DFT results

Calculations on tetragonal Ac₂O₆PbTh₂ (I4/mmm) (wavelength: 633, thickness: 200) with PBEsol, from the optical spectrum yield a plasma energy of the free electrons of 3.00 eV.

Calculations on Sc2Hf3Ti7N12 (Cmmm) with r²SCAN, from the optical spectrum yield a plasma energy of the free electrons of 5.72 eV.